{"formula": "amidine formation on Ni(111) via Me-amd(ad) + H2O2(ad) → HMe-amd(ad) + OOH(ad)", "case": "HMe-amd: N,N'-dimethylacetamidine, Me-amd: N,N'-dimethylacetamidinate", "xc": "optB88-vdW//rev-vdW-DF2", "remark": "the same calculation in rev-vdW-DF2 missed its lab check; a reactant or product has no intact minimum", "ΔE‡ from the separately adsorbed reactants [eV]": 0.03}
{"formula": "conversion of adsorbed CH3C(N)NC(CH2)CH2O and adsorbed oxygen into adsorbed CH3C(N)NC(CH2)CHO and adsorbed OH on Cu(111)", "xc": "rev-vdW-DF2", "remark": "this method missed its lab check", "ΔE‡ from the separately adsorbed reactants [eV]": 1.12}
{"formula": "the reaction Mo(N(CH3)2)* + H* → Mo* + HN(CH3)2* on Mo(321)", "xc": "optB88-vdW//rev-vdW-DF2", "remark": "the same calculation in rev-vdW-DF2 missed its lab check; the saddle is only one stage's, and another may be higher; the barrier may be too low, as DFT didn't follow the whole path; DFT didn't follow the whole path", "ΔE‡ from the separately adsorbed reactants [eV]": 1.49}
{"formula": "conversion of adsorbed CH3C(C)C(CH)CH3 and adsorbed oxygen into adsorbed CH3C(C)C(C)CH3 and adsorbed OH on Ru(0001)", "xc": "r²SCAN+rVV10//rev-vdW-DF2", "remark": "the same calculation in rev-vdW-DF2 missed its lab check", "ΔE‡ from the separately adsorbed reactants [eV]": 1.63}
{"formula": "conversion of adsorbed CH2 and adsorbed oxygen into adsorbed CH and adsorbed OH on W(110)", "xc": "r²SCAN+rVV10//rev-vdW-DF2", "remark": "the same calculation in rev-vdW-DF2 missed its lab check", "ΔE‡ from the separately adsorbed reactants [eV]": 1.24}
{"formula": "Ni(CH2CHCH2)* + H* -> Ni* + CH3CHCH2* on NiSi(111) (Ni/Si termination)", "xc": "r²SCAN+rVV10//rev-vdW-DF2", "remark": "the same calculation in rev-vdW-DF2 missed its lab check; the saddle is only one stage's, and another may be higher; DFT didn't follow the whole path", "ΔE‡ from the separately adsorbed reactants [eV]": 1.50}
{"formula": "conversion of adsorbed Ir(CH2CHCH2)2 and adsorbed oxygen into adsorbed Ir(CH2CHCH2) and adsorbed CH2CH(CH2)O on Ir(111)", "xc": "RPBE//rev-vdW-DF2", "remark": "the barrier may be far too high, as the path may not begin at the reactant's lowest pose; only an estimate, as no saddle converged", "ΔE‡ from the separately adsorbed reactants [eV]": 1.80}
{"formula": "reaction Al(CH3)3* + TiCl4* → Al(CH3)3Cl* + TiCl3* on the Al-terminated Al3Ti(110) surface", "xc": "rev-vdW-DF2", "remark": "this method missed its lab check; further bonds break past the saddle", "ΔE‡ from the separately adsorbed reactants [eV]": 1.45}
{"formula": "reaction HI* + O* → OH* + I* on Co/Si-terminated CoSi(100)", "xc": "RPBE//rev-vdW-DF2", "ΔE‡ from the separately adsorbed reactants [eV]": 0.14}
{"formula": "reaction TaCl5* + AlH2* → TaCl4* + AlH2Cl* on the Al-terminated Al3Ta(110) surface", "xc": "rev-vdW-DF2", "remark": "this method missed its lab check", "ΔE‡ from the separately adsorbed reactants [eV]": 0.09}
{"formula": "reaction Si3H8* + Cl* → SiH3SiH2SiH2* + HCl* on Si-terminated NbSi2(10-12)", "xc": "optB88-vdW//rev-vdW-DF2", "remark": "the same calculation in rev-vdW-DF2 missed its lab check; a lower path, on which other bonds change too, may exist", "ΔE‡ from the separately adsorbed reactants [eV]": 1.73}
{"formula": "the reaction Rh(hfac)(CO)2* + O* → Rh(CO)2* + CF3C(O)2CHC(CF3)O* on Rh(211)", "case": "hfac: hexafluoroacetylacetonate", "xc": "optB88-vdW//rev-vdW-DF2", "remark": "the same calculation in rev-vdW-DF2 missed its lab check; the path may rise further; the barrier may be too low, as DFT didn't follow the whole path; a much lower path may exist; only an estimate, as no saddle converged", "ΔE‡ from the separately adsorbed reactants [eV]": 1.33}
{"formula": "conversion of PtCl2(CO)2* + SiI3* into PtCl(CO)2* + SiClI3* on the Si-terminated PtSi(011) slab (bulk cell with b < a < c)", "xc": "RPBE//rev-vdW-DF2", "remark": "a pose with a barely broken bond is lower; the path may rise further; only an estimate, as no saddle converged; the top lies below the separated reactants or products", "ΔE‡ from the separately adsorbed reactants [eV]": -0.30}
{"formula": "reaction Ti(CH3CH(CH3)O)4(NH)* + H* → Ti(CH3CH(CH3)O)3(NH)* + CH3CH(CH3)OH* on N/Ti-terminated TiN(100)", "xc": "r²SCAN+rVV10//rev-vdW-DF2", "remark": "the same calculation in rev-vdW-DF2 missed its lab check; the saddle is only one stage's, and another may be higher; DFT didn't follow the whole path", "ΔE‡ from the separately adsorbed reactants [eV]": 1.15}
{"formula": "the reaction Al(CH3)2* + ScI3* → Al(CH3)2I* + ScI2* on Al/Sc-terminated Al3Sc(111)", "xc": "optB88-vdW//rev-vdW-DF2", "remark": "the same calculation in rev-vdW-DF2 missed its lab check; the saddle is only one stage's, and another may be higher; the barrier may be too low, as DFT didn't follow the whole path; DFT didn't follow the whole path; the top lies below the separated reactants or products", "ΔE‡ from the separately adsorbed reactants [eV]": 0.55}
{"formula": "AlF* + H* -> Al* + HF* on CoAl(110) (Al/Co termination)", "xc": "rev-vdW-DF2", "remark": "this method missed its lab check; the top lies below the separated reactants or products", "ΔE‡ from the separately adsorbed reactants [eV]": 2.70}
{"formula": "elementary step Al(CH3CH(CH2)CH3)2* + RuCl4* → Al(CH3CH(CH2)CH3)2Cl* + RuCl3* over RuAl(100) with Al termination", "xc": "optB88-vdW//rev-vdW-DF2", "remark": "the same calculation in rev-vdW-DF2 missed its lab check; the barrier may be too low, as DFT didn't follow the whole path", "ΔE‡ from the separately adsorbed reactants [eV]": 0.10}
{"formula": "the reaction TiI4* + SiH3* → TiI3* + SiH3I* on Si-terminated C54-TiSi2(111)", "xc": "RPBE//rev-vdW-DF2", "ΔE‡ from the separately adsorbed reactants [eV]": 0.63}
{"formula": "reaction CuI* + H* → Cu* + HI* on Al-terminated θ-CuAl2(001)", "xc": "r²SCAN+rVV10//rev-vdW-DF2", "remark": "the same calculation in rev-vdW-DF2 missed its lab check; a lower path, on which other bonds change too, may exist; only an estimate, as no saddle converged", "ΔE‡ from the separately adsorbed reactants [eV]": 1.99}
{"formula": "conversion of adsorbed CH3OH and adsorbed chlorine into adsorbed CH3O and adsorbed HCl on Co(0001)", "xc": "rev-vdW-DF2", "remark": "this method missed its lab check", "ΔE‡ from the separately adsorbed reactants [eV]": 1.23}
{"formula": "reaction MoF* + H* → Mo* + HF* on Mo/Si-terminated tetragonal MoSi2(110)", "xc": "r²SCAN+rVV10//rev-vdW-DF2", "remark": "the same calculation in rev-vdW-DF2 missed its lab check; the saddle is only one stage's, and another may be higher; DFT didn't follow the whole path", "ΔE‡ from the separately adsorbed reactants [eV]": 1.90}
{"formula": "reaction Al(C2H5)3Cl* + TiCpCl2* → Ti(C2H5)CpCl2* + Al(C2H5)2Cl* on Al-terminated γ-TiAl(110)", "xc": "optB88-vdW//rev-vdW-DF2", "remark": "the same calculation in rev-vdW-DF2 missed its lab check; a lower path, on which other bonds change too, may exist; only an estimate, as no saddle converged; further bonds break past the saddle", "ΔE‡ from the separately adsorbed reactants [eV]": 1.44}
{"formula": "surface reaction NH* + O* → OH* + N* on the Si-terminated Mo5Si3(110) surface", "xc": "r²SCAN+rVV10//rev-vdW-DF2", "remark": "the same calculation in rev-vdW-DF2 missed its lab check", "ΔE‡ from the separately adsorbed reactants [eV]": 2.05}
{"formula": "Al(N(CH3)2)3 + IrF6 → Al(N(CH3)2)3F + IrF5 (all species adsorbed, IrAl(110), Al/Ir termination)", "xc": "r²SCAN+rVV10//rev-vdW-DF2", "remark": "the same calculation in rev-vdW-DF2 missed its lab check; the surface itself rearranges; only an estimate, as no saddle converged; the top lies below the separated reactants or products", "ΔE‡ from the separately adsorbed reactants [eV]": -0.19}
{"formula": "reaction Ni(EtCp)* + H* → Ni* + EtCpH* on Si-terminated NiSi2(111)", "case": "EtCpH: 1-ethylcyclopentadiene", "xc": "RPBE//rev-vdW-DF2", "remark": "the path may rise further; only an estimate, as no saddle converged", "ΔE‡ from the separately adsorbed reactants [eV]": 1.30}
{"formula": "reaction Ni(CH3CH(CH2)CH3)Cl* + H* → NiCl* + CH3CH(CH3)CH3* on Al/Ni-terminated NiAl(110)", "xc": "optB88-vdW//rev-vdW-DF2", "remark": "the same calculation in rev-vdW-DF2 missed its lab check", "ΔE‡ from the separately adsorbed reactants [eV]": 0.39}
{"formula": "MoO2NCl* + H* → MoO2N* + HCl* on the Mo/N-terminated β-Mo2N(001) surface", "xc": "optB88-vdW//rev-vdW-DF2", "remark": "the same calculation in rev-vdW-DF2 missed its lab check; the program warned about an electronic state; only an estimate, as no saddle converged; the top lies below the separated reactants or products", "ΔE‡ from the separately adsorbed reactants [eV]": 1.75}
{"formula": "reaction H2* + F* → HF* + H* on Si/Ti-terminated Ti5Si3(0001)", "xc": "optB88-vdW//rev-vdW-DF2", "remark": "the same calculation in rev-vdW-DF2 missed its lab check; the program warned about an electronic state; a much lower path may exist", "ΔE‡ from the separately adsorbed reactants [eV]": 2.83}
{"formula": "the reaction ScCp2Cl* + H* → ScCpCl* + CpH* on Sc/Si-terminated ScSi(010) (axes c < a < b)", "xc": "RPBE//rev-vdW-DF2", "remark": "the saddle is only one stage's, and another may be higher; DFT didn't follow the whole path", "ΔE‡ from the separately adsorbed reactants [eV]": 1.36}
{"formula": "Al(C2H5)3Cl* + Rh(PF3)2* → Al(C2H5)2Cl* + Rh(C2H5)(PF3)2* on RhAl(110) (Al/Rh termination)", "xc": "rev-vdW-DF2", "remark": "this method missed its lab check; only an estimate, as no saddle converged; further bonds break past the saddle", "ΔE‡ from the separately adsorbed reactants [eV]": 1.07}
{"formula": "surface reaction H2* + Cl* → HCl* + H* on the Si-terminated TaSi2(10-12) surface", "xc": "rev-vdW-DF2", "remark": "this method missed its lab check", "ΔE‡ from the separately adsorbed reactants [eV]": 1.09}
{"formula": "the reaction SiF* + H* → HF* + Si* on Si-terminated MnP-type RhSi(011) (axes b < a < c)", "xc": "RPBE//rev-vdW-DF2", "ΔE‡ from the separately adsorbed reactants [eV]": 1.89}